Calculated properties

TASK on r2SCAN geometries predicts that tin-doped InAlP2 (P-4m2) with [Sn_Al] = 1.4×10²¹ cm⁻³ (12.5% of that sublattice) (ordered alloy phase, periodic dopants in the neutral charge state, undoped r2SCAN lattice vectors, spin-orbit effects omitted) (remark: not checked against measurements; its carriers are neither clearly free nor bound) has a magnetic moment per dopant of 0.99 μB, a magnetic moment on Sn of 0.17 μB and a magnetic moment on Sn's neighbors of 0.36 μB.

r2SCAN molecular dynamics gives one impact of a neutral 75 eV Ar atom on F-terminated Si(100)-(2×1) (one F per dimer atom) (θ_in = 0°, aimed 0.1 Å from the topmost atom, here F, along a line 0.11 Å from F 1.5 Å above the top and 0.60 Å from Si in the top level, surface at 0 K, depth below the host's top atom, negative if above) (remark: one trajectory, not a mean) a gain in potential energy (at 29.7 fs) of 6.62 eV, a gain in potential energy (at 46.6 fs) of 23.41 eV, a gain in potential energy (at 103.6 fs) of 43.09 eV, a gain in potential energy (at 214.6 fs) of 43.15 eV, a gain in potential energy (at 337.6 fs) of 37.49 eV and a gain in potential energy (at 409.6 fs) of 32.59 eV.

ωB97M-V//ωB97X-D3(BJ) predicts that gaseous MnCp(CO)2(PF3) (name: dicarbonyl(cyclopentadienyl)(trifluorophosphine)manganese) has a Mn 3d share of the orbital emptied by vertical ionization of 69 %, a C 2p share of the orbital emptied by vertical ionization of 16 %, a O 2p share of the orbital emptied by vertical ionization of 12 % and a root-mean-square radius of the orbital emptied by vertical ionization of 1.5 Å.

HSE06 ΔSCF on r2SCAN+rVV10 geometries gives a surface Ti atom (bonded to 5 O, and to O of the adsorbate; 2.5 Å below the adsorbate-free surface's top heavy atom) beside intact adsorbed HCOOH on chlorinated rutile TiO2(110), with 2.6 terminal Cl and 2.6 bridging Cl per nm² (adsorption density 0.87 nm⁻²) (remark: its lab check passed, but had no case like this; the substrate's Ti line converged slowly; less sure, as electrons probably drifted into a level that the hole pulls down; less sure for a transition metal in a compound) a core-level Ti 2p3/2 binding-energy shift (relative to the substrate's own line) of 0.17 eV.

HSE06 gives the (S_P + V_In) complex in InP (most favourable atomic arrangement for each defect charge) (remark: the spin is unsure; it may have changed its form) a change in formation energy at -2% biaxial strain in the (001) plane in the most favourable orientation (charge 0) of -135 meV.

r2SCAN+rVV10 gives the etch step (*C)3Si• + COF2(g) → (*C)3SiF + COF(g) (the dangling bond taking F from COF2) on SiC (4H polytype, (0001) surface, each top Si singly H-terminated) (computational cell spanning 0.98 nm² in the surface plane) (remark: not checked against measurements; on the hexagonally stacked one of this polytype's two terraces) an adsorption energy before reaction (negative if bound) of -0.16 eV, a reaction energy (from the separated reactants to the separated products) of -1.34 eV, a reaction energy (from the separated reactants to the adsorbed products, before desorption) of -1.51 eV and a desorption energy of the gaseous product of 0.17 eV.

r2SCAN ΔSCF on r2SCAN+rVV10 geometries gives a surface Zn atom (bonded to 3 S, and to O of the adsorbate; 2.0 Å below the adsorbate-free surface's top heavy atom) beside reacted O3 (split into 3 × O (on S and Zn)) on bare zinc-blende ZnS(110) (coverage 0.82 per nm²) (remark: its lab check passed, but had no case like this; its calibration, in a metal, may not carry over; other products may be lower) a core-level Zn 2p3/2 binding energy (from the vacuum level of the adsorbate-free surface, calibrated to one measured line) of 1027.41 eV.

r2SCAN with HSE06 band edges predicts that a Si_i center in cubic BN (dopant-favourable growth limit, μ_Si − μ_Si(elemental) = 0 eV) (remark: a lower state may be missing; an unsure finite-size correction; not checked against measurements) has a formation energy with Fermi level at valence band top (charge +3) of 6.44 eV.

HSE06 at r2SCAN's lattice predicts that Sc on Al's site next to interstitial N in wurtzite AlN (P63mc) (charge -3, Cs symmetry, local vibrational mode: the highest of 3, mostly of atoms other than the defect's N) has a harmonic wavenumber (72-site cell, one k-point) of 1077 cm-1.

r2SCAN+rVV10 gives the reaction O-H* + TaCl5 → O-TaCl4* + HCl (first ligand exchange) on hydroxylated hexagonal La2O3(0001) (10.0 OH nm⁻²) (cell cross-section 1.20 nm² parallel to the surface) (remark: the saddle covers only a later part of the step; the saddle may be that of another motion) a zero-point correction to the transition-state energy (relative to the separated reactants) of -0.09 eV.

r2SCAN gives the (Mg_Ga + P_N) complex in GaN (most favourable atomic arrangement for each defect charge) (remark: not checked against measurements) a relaxation volume (charge 0) of 16.2 Å³, a slope of the formation energy with tensile biaxial strain in the (001) plane (charge 0) of -420 meV/% and a slope of the formation energy with tensile strain under uniaxial stress along [100] (charge 0) of -142 meV/%.

r2SCAN with semicore states predicts that an O atom (bonded to 2 In and 1 Ga at 1.81 to 2.16 Å) in In-Ga-Zn oxide (amorphous, 3:2:1 metal atomic ratio) (no defects, quench #3) (remark: such values missed their lab check; a learned potential made the glass) has a quadrupole coupling C_Q of ¹⁷O of 5.34 MHz.

optB88-vdW//rev-vdW-DF2 gives the reaction Pt(CH3)3(Cp)* → Pt(cyclo[CCHCHCHCH])(CH3)3* + H* on Si-terminated PtSi(011) (axes b < a < c) precovered with 15.8 Si per nm² (1.58 nm² of surface per periodic cell) (remark: the same calculation in rev-vdW-DF2 missed its lab check on clean surfaces' barriers; the search may have missed a lower arrangement of the layer; the barrier may be far too high, as the top wasn't joined to the reactant; no saddle, as the path falls straight to the products) an energy of the proposed path's top above the adsorbed reactant of 0.70 eV and an energy of the proposed path's top relative to the gas-phase reactant of -0.08 eV.

optB88-vdW//rev-vdW-DF2 gives the reaction Rh(cyclo[CH2CH2CHCHCH2CHCHCH])(Cp)* → Rh(Cp)* + cyclo[CH2CH2CHCHCH2CHCHCH]* on Rh(211) (remark: the same calculation in rev-vdW-DF2 missed its lab check; an adsorbate's ring lies on the surface, and has nearly left its metal) an activation barrier from the adsorbed reactant of 0.20 eV.

DD-PBE0 on HSE06 geometries gives the (Ge_Si + P_Si) complex in β-N4Si3 (charge state 0, total spin 1/2, approximate point group C1) (remark: this charge is never the stable one) a net spin on all the Ge atoms of 0.37 electrons, a net spin on all the N atoms of 0.46 electrons, a net spin on all the P atoms of 0.05 electrons and a net spin on all the Si atoms of 0.12 electrons.

transition-state theory on RPBE with r2SCAN+rVV10's prefactor gives isolated Au(ads) at step B (triangular microfacet) of Ag(111) (remark: the same calculation in r2SCAN+rVV10 missed its lab check on barriers) a rate per path of descending the step by a hop (25 °C) of 4.6e+07 s⁻¹, a rate per path of descending the step by a hop (100 °C) of 3.6e+08 s⁻¹, a rate per path of descending the step by a hop (250 °C) of 3.7e+09 s⁻¹ and a rate per path of descending the step by a hop (400 °C) of 1.4e+10 s⁻¹.

r2SCAN predicts that BeSe (F-43m) (in shear on (111) along [11-2], other stresses relaxed) has a true shear stress (at 1.4% shear strain) of 0.65 GPa, a true shear stress (at 3.5% shear strain) of 1.57 GPa, a true shear stress (at 7% shear strain) of 2.95 GPa, a true shear stress (at 10.5% shear strain) of 4.16 GPa, a true shear stress (at 14% shear strain) of 5.19 GPa and a true shear stress (at 17.5% shear strain) of 6.06 GPa.

PBEsol ΔSCF on HSE06 geometries gives an added Si atom (bonded to 4 O at 1.61 to 1.70 Å; 2.3 Å into the amorphous InGaZn4O7 from the interface) at Si on Zn's site with added H (charge +3; 3.7 Å into the amorphous InGaZn4O7 from the interface) in a stack of amorphous HfO2 film on amorphous InGaZn4O7 (remark: atoms' shifts narrowly missed their lab check; one small model of the interface; includes a wider rearrangement of the stack) a core-level Si 2p binding energy (from the valence band maximum of amorphous InGaZn4O7, calibrated to one measured line) of 101.32 eV.

LDA gives wurtzite AlN with Li on 2.08% of the cation sites and Hf on 4.17% of the cation sites (stress-free, one quasi-random Al45Hf2LiN48 cell, uniform polarization reversal through the layered hexagonal structure) (remark: the same calculation in r2SCAN+rVV10 missed its lab check; real films switch at far lower fields) an intrinsic coercive field from the path's steepest slope (forward) of 22.0 MV/cm and an intrinsic coercive field from the path's steepest slope (backward) of 21.9 MV/cm.

HSE06 gives W on Hf's site next to a vacancy of Zr in HfZrO4 (Pc) (polar orthorhombic phase, Hf and Zr in alternate (001) planes, charge -1, spin 1/2, about C1 symmetry, nucleus: O with 1 Hf at 2.12 Å, 1 Zr at 2.13 Å and 1 O at 2.22 Å, with the most spin) (remark: this charge is never the stable one) a principal ¹⁷O hyperfine value (smallest in size) of 76.8 MHz, a principal ¹⁷O hyperfine value (middle in size) of 78.3 MHz, a principal ¹⁷O hyperfine value (largest in size) of -294 MHz and a core-polarization part of the isotropic ¹⁷O hyperfine coupling of 107 MHz.

HSE06 on r2SCAN geometries gives an O atom (bonded to 1 Ga and 3 Zn; 2.55 Å from the defect) (the lower in coupling of 2 such) at an O vacancy with one H 2.4 Å away (charge -1; as H on metal; the missing O was bonded to 4 Zn; the metals nearest to the vacant site are Zn at 1.6 Å, Zn at 1.6 Å, Zn at 1.8 Å, Zn at 2.3 Å and Zn at 3.2 Å) in amorphous Ga-Zn oxide (Ga:Zn = 1:5) (remark: such values missed their lab check; a learned potential made the glass; the structure isn't a minimum in HSE06; it may ionize in a larger cell; metals trap two of the electrons, and in HSE06 such forms are almost never as stable as charge +1) a quadrupole coupling C_Q of ¹⁷O of 2.80 MHz.

r2SCAN gives an O atom (bonded to 2 Ga and 1 Zn; 2.91 Å from the defect) at an O vacancy (charge +2; the missing O was bonded to 2 Ga and 1 Zn; nearest metals Zn at 2.2 Å, Ga at 2.4 Å, Ga at 2.9 Å, Zn at 3.3 Å and Ga at 3.3 Å) in amorphous Ga-Zn oxide (Ga:Zn = 5:1) (remark: such values missed their lab check; a learned potential made the glass; includes a lasting rearrangement of the glass) a quadrupole coupling C_Q of ¹⁷O of 5.56 MHz and a field-gradient asymmetry η of 0.52.

HSE06 ΔSCF predicts that a Si atom (bonded to 3 Si at 2.30 to 2.33 Å; 2.6 Å from the defect's centre; 4.6 Å into the Si0.75Ge0.25 from the Si0.75Ge0.25/SiO2 interface at the channel's upper face) at C on Si's site with added H (charge -1; 3.0 Å into the Si0.75Ge0.25 from the Si0.75Ge0.25/SiO2 interface at the channel's upper face) in a stack of HfO2/SiO2 on Si0.75Ge0.25(001) strained to Si (remark: atoms' shifts narrowly missed their lab check; one small model of the interface; the alloy is an ordered stand-in; the frozen core made Si's shifts 12% too large in test molecules) has a core-level Si 2p binding-energy shift (relative to the same atom without the defect) of -1.63 eV.

harmonic transition-state theory on r2SCAN+rVV10//rev-vdW-DF2 gives the reaction Ni(CH2CHCH2)(Cp)* → Ni(CH2CHCH2)* + (Cp)* on Ni-terminated δ-Ni2Si(100) (axes b < a < c) precovered with 4.8 I per nm² (1.05 nm² of surface per periodic cell) (remark: the same calculation in rev-vdW-DF2 missed its lab check on clean surfaces' barriers; the layer rearranges into a higher form than its reference, and a lower one may exist; may be too fast, as any rise to the separated fragments isn't counted) a log10 of the forward rate constant in s⁻¹ (200 °C) of 1.3, a log10 of the forward rate constant in s⁻¹ (300 °C) of 3.1, a log10 of the forward rate constant in s⁻¹ (400 °C) of 4.3 and a log10 of the reaction probability per collision from the gas (300 °C, if the layer doesn't block it) of -6.4.